{"compound": "Sc₂ZrAg₃", "space_group": "P4/mmm", "method": "r2SCAN meta-GGA", "formation energy from the elements [eV/atom]": -0.17}
{"compound": "CaAuSi", "space_group": "P6̄m2", "method": "PET-OMat-S (machine-learned potential)", "formation energy from the elements [eV/atom]": -0.67}
{"compound": "Sr₃SSe₂", "space_group": "P3̄m1", "method": "GGA-PBEsol", "ε(0)": 11.5}
{"compound": "Pd₅In₂Cu", "space_group": "I4/mmm", "method": "GGA-PBEsol", "room-temperature resistivity [micro-ohm cm]": 9.6}
{"compound": "Sc₂TiNbO₇", "space_group": "Cm", "method": "PET-OMat-S (machine-learned potential)", "mean atomic volume [A^3/atom]": 13.9}
{"compound": "SrGa₄O₇", "space_group": "C2/c", "system": "-0.8% uniaxial strain parallel to [001]", "method": "GGA-PBEsol", "lowest zone-center optical phonon frequency (negative if imaginary) [1/cm]": 70.40}
{"compound": "Sr₄CdS₅", "space_group": "I4/mmm", "method": "HSE06 hybrid DFT", "elastic stiffness constant C13 [GPa]": 24.82, "elastic stiffness constant C33 [GPa]": 116.0, "elastic stiffness constant C44 [GPa]": 26.82, "isotropic Poisson ratio (VRH)": 0.243, "longitudinal sound speed in the polycrystalline material [km/s]": 4.972, "transverse acoustic velocity v_T in polycrystalline form [km/s]": 2.897}
{"compound": "BeHgCdSe₃", "space_group": "Imm2", "method": "PBE0", "calculated minimum direct energy gap [eV]": 1.913}
{"compound": "CaTlO₆I", "space_group": "P312", "method": "r2SCAN+D3(BJ)-ATM", "mean atomic volume [A^3/atom]": 14.0}
{"compound": "SiS₂F₅", "space_group": "C2/m", "method": "GAM", "density of states within about 0.2 eV of the Fermi energy [states/eV per atom]": 0.163}
{"compound": "YIrZn", "space_group": "Cmcm", "method": "GGA-PBEsol", "longitudinal sound speed in the polycrystalline material [km/s]": 4.365, "transverse acoustic velocity v_T in polycrystalline form [km/s]": 2.226, "elastic Debye temperature θ_D [K]": 281.3}
{"compound": "AgAl3As2Te2", "space_group": "P-4m2", "method": "PET-MAD-S 1.6 (machine-learned potential)", "G_VRH [GPa]": 24.33, "E_VRH [GPa]": 63.65, "elastic stiffness constant C11 [GPa]": 97.14, "elastic stiffness constant C12 [GPa]": 24.25, "elastic stiffness constant C13 [GPa]": 43.06, "elastic stiffness constant C33 [GPa]": 83.04}
{"compound": "InGa₃P₂Sb₂", "space_group": "Pm", "method": "SevenNet-l3i5 (machine-learned potential)", "G_VRH [GPa]": 23.79, "E_VRH [GPa]": 61.80, "isotropic Poisson ratio (VRH)": 0.299, "hardness (Vickers, empirical estimate) [GPa]": 3.592, "longitudinal sound speed in the polycrystalline material [km/s]": 4.092, "transverse acoustic velocity v_T in polycrystalline form [km/s]": 2.192}
{"compound": "InAlO₃", "space_group": "R3m", "method": "GGA-PBEsol", "calculated band gap [eV]": 2.15}
{"compound": "InGa₃PSb₂As", "space_group": "Pmm2", "system": "-1% uniaxial strain parallel to [001]", "method": "GGA-PBEsol", "remark": "doubtful: differences from other cells or methods may come from unequal k-meshes, smearings or other settings", "lowest zone-center optical phonon frequency (negative if imaginary) [1/cm]": 50.13}
{"compound": "Rh₂CuGa", "space_group": "Fm3̄m", "method": "HSEsol", "calculated band gap [eV]": 0.00}
{"compound": "Cd5S4Se", "space_group": "R3m", "system": "at 6 GPa", "method": "HSE06 hybrid DFT", "remark": "without LO-TO splitting", "highest-frequency Γ mode without LO–TO splitting [1/cm]": 329}
{"compound": "Ba₂GaO₄", "space_group": "I4/mmm", "method": "GGA-PBEsol", "lowest zone-center optical phonon frequency (negative if imaginary) [1/cm]": 91.12, "phonon-limited in-plane resistivity ρ_ab at 300 K [micro-ohm cm]": 70.42, "phonon-limited electrical resistivity ρ_c at 300 K [micro-ohm cm]": 75.34, "λ": 0.329, "mean free path of electrons at 300 K [nm]": 2.484}
{"compound": "Zr₂AgAl₃", "space_group": "R3̄m", "method": "r2SCAN meta-GGA", "crystallographic density D_x [g/cm^3]": 5.758, "mean nearest-neighbor separation [Å]": 2.802, "lattice parameter along the a axis [Å]": 5.370, "c-axis lattice parameter [Å]": 12.87, "average distance from the Ag site to its 6 nearest neighbors [Å]": 2.646}
{"compound": "Ta₂Ti₂CN₃", "space_group": "P3m1", "system": "at the lattice parameters of Ta₂W₂CN₃", "method": "PBEsol+SOC", "density of states within about 0.2 eV of the Fermi energy [states/eV per atom]": 0.567, "largest local spin magnetic moment μ_spin [μ_B]": 0.526, "maximum absolute local orbital moment [μ_B]": 0.011}
{"compound": "enargite-type Cu₃PS₄", "system": "+1.6% biaxial strain in (001), no Poisson relaxation", "method": "HSE06 hybrid DFT", "calculated minimum direct energy gap [eV]": 2.267}
{"compound": "CaRu2GeP", "space_group": "I4mm", "method": "HSE06 hybrid DFT", "formation energy from the elements [eV/atom]": -0.88}
{"compound": "Ti₄Ru₃Cu", "space_group": "Pmmm", "method": "GGA-PBEsol", "mean atomic volume [A^3/atom]": 14.1}
{"compound": "Pd₂AgCu₃", "space_group": "P4/mmm", "method": "GGA-PBEsol", "remark": "without LO-TO splitting", "highest-frequency Γ mode without LO–TO splitting [1/cm]": 222}